Computed values

compound; symmetry; system; functional; remark; result
In9SnBi2; P4/mmm; -; r2SCAN; -; "a 4.749 Å; lattice constant c 14.81 Å"
Rb3PoH; R-3m; I substituting for Po, 1 in 7; r2SCAN; doubtful: the k-mesh, or the interpolation on it, may be too coarse; "a 8.079 Å; lattice constant c 9.893 Å; mean distance between the dopant and its 12 nearest neighbours 4.152 Å; ΔV/V (per-atom volumes) 1.355 %"
kesterite CZTSe; I-4, #82; W substituting for Cu (site 1 of 2), 1 in 8; r2SCAN; -; "a 5.743 Å; lattice constant c 11.51 Å; mean distance between the dopant and its 4 nearest neighbours 2.409 Å; ΔV/V (per-atom volumes) 2.646 %"
TiPt3Te8; P-3m1, #164; -; r2SCAN+D3(BJ); -; "a 3.996 Å; lattice constant c 22.30 Å"
K2H4CdCr2O10; P-1, #2; Cs substituting for K, 25% Cs; HSE06; -; "a 5.961 Å; lattice parameter b 6.663 Å; lattice constant c 7.862 Å; mean distance between the dopant and its 9 nearest neighbours 3.050 Å; ΔV/V (per-atom volumes) 3.556 %"
Y8CTe3S3; R-3m, #166; Se substituting for S, 1 in 6; r2SCAN; -; "a 8.028 Å; lattice constant c 20.98 Å; mean distance between the dopant and its 6 nearest neighbours 2.827 Å; ΔV/V (per-atom volumes) 1.007 %"
Nb6PtAg; Pm-3; -; r2SCAN; -; a 5.196 Å
Ba2Au4In3Sb; C222, #21; Cd substituting for In (5-fold site), 1 in 9; r2SCAN; -; "a 7.040 Å; lattice parameter b 7.035 Å; lattice constant c 10.77 Å; mean distance between the dopant and its 5 nearest neighbours 2.796 Å; ΔV/V (per-atom volumes) 0.099 %"
LaNiO3; R-3c; Y substituting for La, 1 in 8; r2SCAN; -; "a 5.454 Å; lattice constant c 13.00 Å; mean distance between the dopant and its 9 nearest neighbours 2.529 Å; ΔV/V (per-atom volumes) -0.889 %"
Ag4Zn5; I4/mmm; In substituting for Zn (next to 4 Ag and 8 Zn), 1 in 15; r2SCAN; -; "a 8.566 Å; lattice constant c 3.872 Å; mean distance between the dopant and its 12 nearest neighbours 2.837 Å; ΔV/V (per-atom volumes) 2.264 %"
MoGeO4; I4_1md, #109; -; r2SCAN; -; "a 6.395 Å; lattice constant c 6.098 Å"
4Hc-tantalum diselenide; -; Cr substituting for Ta (site 1 of 2), 1 in 12; rVV10; -; "a 3.488 Å; lattice constant c 25.79 Å; mean distance between the dopant and its 6 nearest neighbours 2.562 Å; ΔV/V (per-atom volumes) -0.533 %"
hcp ruthenium metal; P6_3/mmc, #194; substitutional As dopant, 1 in 36; r2SCAN; -; "a 2.705 Å; lattice constant c 4.270 Å; mean distance between the dopant and its 12 nearest neighbours 2.710 Å; ΔV/V (per-atom volumes) 0.316 %"
Ti2MoPd; P4/mmm, #123; Cr substituting for Mo, 1 in 8; r2SCAN; -; "a 3.154 Å; lattice constant c 6.232 Å; mean distance between the dopant and its 8 nearest neighbours 2.646 Å; ΔV/V (per-atom volumes) -0.817 %"
TaMnCo2; Fm-3m, #225; Mo substituting for Mn, 1 in 8; r2SCAN; -; "a 5.968 Å; mean distance between the dopant and its 8 nearest neighbours 2.594 Å; ΔV/V (per-atom volumes) 0.966 %"
MgGa; Cmcm, #63; In substituting for Mg, 1 in 12; r2SCAN; -; "a 4.053 Å; lattice parameter b 9.630 Å; lattice constant c 4.069 Å; mean distance between the dopant and its 7 nearest neighbours 2.923 Å; ΔV/V (per-atom volumes) 0.970 %"